With DFT-r2SCAN, we obtain for a (100)-oriented tetragonal AgZn2GaS4 surface in I-42m (8.2 Å slab) an electron affinity of 4.44 eV.

With SG4, we obtain for a (110)-oriented tetragonal Zn2OSe surface in I-42d (5.4 Å slab) an electron affinity of 4.02 eV.

Calculations on the (100) surface of Li2MgTiO4 in I-4m2 (6.0 Å film) with HSEsol yield an electron affinity of 3.08 eV.

Calculations on a (010)-oriented monoclinic Ga2AlP3 surface in Cc (11.6 Å slab) with vdW-DF-cx yield an electron affinity of 4.34 eV.

Calculations on the (010) surface of Mg2MnGaN4 in Pmn21 (11.4 Å film) with SCAN yield an electron affinity of 3.12 eV.

With DFT-r2SCAN, we obtain for a (001)-oriented orthorhombic Tl3ClBr2 surface in Immm (13.7 Å slab) an electron affinity of 2.67 eV.

Calculations on a (100)-oriented film of K2CdSiTe4 (≈13-Å-thick layer with the outermost Te substituted by S, indices in the ordered crystal's lattice basis) with DFT (LDA) yield an electron affinity of 3.55 eV.

With DFT-r2SCAN, we obtain for the (010) surface of CdHg2SeTe2 in Cmc21 (3.9 Å film) an electron affinity of 3.97 eV.

Calculations on a (11-20)-oriented hexagonal Sr2Au2PAs surface in P-6m2 (4.4 Å slab) with DFT-HSE06 yield an electron affinity of 2.61 eV.

Calculations on a (010)-oriented monoclinic LaO2 surface in C2/m (6.1 Å slab) with DFT (LDA) yield an electron affinity of 1.48 eV.

With DFT-PBEsol, we obtain for a (001)-oriented monoclinic FeBi2F8 surface in C2/m (8.8 Å slab) an electron affinity of 2.72 eV.

Calculations on a (11-20)-oriented trigonal CsTlZn2Sb2 surface in P-3m1 (4.5 Å slab) with vdW-DF3-opt1 yield an electron affinity of 2.80 eV.

Calculations on a free-standing 2D crystal of monoclinic WMoS3Te in Cm (thickness of 2 layers) with rev-vdW-DF2 (remark: doubtful) yield an electron affinity of 5.67 eV.

With r²SCAN+D3(BJ)-ATM, we obtain for a (010)-oriented orthorhombic KNaC2 surface in Pnma (8.2 Å slab) an electron affinity of 0.91 eV.

With DFT-HSE06, we obtain for a free-standing 2D crystal of rhombohedral PbAt2 in R-3m (thickness of 3 layers) an electron affinity of 3.78 eV.

Calculations on a (100)-oriented monoclinic KTlS surface in P21/m (5.6 Å slab) with r²SCAN+SOC yield an electron affinity of 1.72 eV.